crystal; symmetry; case; method; remark; result
Ir8In; I4/mmm; -; DFT (PBEsol); -; bulk modulus 323 GPa
AuI; C2/m; -; sX-LDA; -; calculated band gap 2.15 eV
Ti5Pt3; P63/mcm; neutral antisite Pt on the Ti sublattice (15-fold site), 32-atom cell, Ti-rich growth conditions; PET-OMAD-S (machine-learned potential); -; formation energy 2.01 eV
TaIr; Pmma; -; optB88-vdW; -; density of states within about 0.4 eV of the Fermi level 0.781 states/eV per atom
CdHfF6; -; thin (001)-oriented layer, ~8 Å thick; DFT (PBEsol); -; "lattice constant a 5.960 Å; mean distance to the nearest neighbour 2.016 Å; height between the outermost atoms 8.447 Å"
V4WRu; P4/mmm; -; hybrid DFT (HSE06); -; calculated band gap 0.00 eV
Cr2ZnC (11-20) surface; R-3m; 7.0-Å-thick slab; DFT (r2SCAN); -; work function 4.14 eV
Mg7Sb; P-6m2; Ag substituting for Mg (site 2 of 3), 1 in 42; rSCAN; doubtful; density of states within about 0.4 eV of the Fermi level 0.355 states/eV per atom
rhombohedral Sb; R-3m; Li substituting for Sb, 1 in 32; hybrid DFT (HSE06); -; substitution energy -0.07 eV
In6GaN7; R-3; neutral In monovacancy, 28-atom host supercell, chemical potentials taken from the elemental phases; DFT (PBEsol); -; formation energy 3.64 eV
AgBF5; P4/n; O substituting for F (2-fold site), 2.5% O; r2SCAN-L; -; density of states within about 0.4 eV of the Fermi level 0.223 states/eV per atom
ZrPt4Hg2Au2; Imm2; -; r2SCAN-L; -; calculated band gap 0.00 eV
Hg2Zn2SeTe3; P1; -; PET-OMat-S+D3(BJ) (machine-learned potential); -; volume 30.1 Å³ per atom
SrTl2O2; R-3m; In dopant on a Tl site, 1 in every 14 substituted; PET-OMat-S+D3(BJ) (machine-learned potential); -; substitution energy -0.11 eV
Mg2InGa; P4/mmm; Zn dopant on an In site, with 25% zinc; DFT (r2SCAN); doubtful: the k-mesh, or the interpolation on it, may be too coarse; "lattice constant a 3.093 Å; lattice constant c 8.346 Å; mean distance from the doped site to its 12 nearest neighbours 3.103 Å; change in volume per atom -3.308 %"
MgS; Pmmn; neutral S interstitial, 72-atom cell; DFT (LDA); -; "calculated widest gap near the Fermi level 2.333 eV; calculated gap between filled and empty levels 2.333 eV"